DFT results

[r²SCAN+rVV10] NH2/NH-terminated β-Si3N4(0001) (6.0 and 6.0 nm⁻², respectively), etch step (*N)SiF3 + ClF3(g) → *N(ClF2) + SiF4(g) (ClF3 breaking the last Si-N back bond; once the site has reacted with 2 HF), 1.50 nm² cell (remark: not checked against measurements): energy change of reaction, separated reactants to products after desorption = -2.54 eV
[r²SCAN + harmonic transition-state theory] Ta5N6 [No. 193], interstitial oxygen (O_i) diffusion, in the fastest direction, along [001], under 1 bar each of H2O and H2, as if the solution stayed dilute and no compound formed (remark: not checked against measurements; the real crystal is probably full of vacancies, unlike this ideal one; a lower path may have been missed): log₁₀ of the permeability Φ (atoms m⁻¹ s⁻¹) at 100 °C = -46.8, log₁₀ of the permeability Φ (atoms m⁻¹ s⁻¹) at 400 °C = -16.9, log₁₀ of the permeability Φ (atoms m⁻¹ s⁻¹) at 800 °C = -2.8
[PBE0-D3(BJ) on r²SCAN+rVV10 geometries] Zr2Al2O7 in non-crystalline form, reaction Zr-O + H2 → Zr-H + H-O of one molecule with one Zr-O bond, at one 2.21 Å bond picked as typical, with the attacked Zr bonded to 7 O, and the leaving O to 2 Al and 1 Zr at angles of 97° and 139° to the bond (remark: barely checked against measurements; a learned potential made the glass; probably about 0.2 eV too low, to judge by coupled cluster on molecules; the search is unsure in glasses with a metal; includes the molecule's move from another atom, where it may react more easily; the attacked bond doesn't fully break; a higher saddle may lie on the way): activation barrier ΔE‡ referenced to the molecule's most stable precursor state at the bond = 1.28 eV
[ωB97M-V/C-PCM//B3LYP-D4] the aqueous reaction HCl + SnF3(OSi(OH)3) → Si(OH)4 + SnF3Cl, undissociated molecules at 1 mol/L in pure water, no explicit solvent (remark: checked against only a few measurements): ΔG of reaction (25 °C) = -47.6 kJ/mol